First-principles data

- TiN (100), bare, reaction RuCp2 → C10H9Ru* + H* (by C-H scission, on the surface's metal atoms; RuCp2 = bis(cyclopentadienyl)ruthenium) at a full inhibitor layer of pyridine (bound by pyridine → C5H4N* + ½ H2; 4.5 per nm²), supercell area of 1.78 nm²: optB88-vdW//r2SCAN+rVV10 (remark: not checked against measurements; from a constrained structure, not a true saddle; other bonds change too) TS energy relative to separated reactants 4.00 eV, surface reaction barrier starting from the adsorbed state 4.74 eV, inhibitor-induced shift in transition-state energy (inhibited minus uninhibited surface, each at its best site) 3.33 eV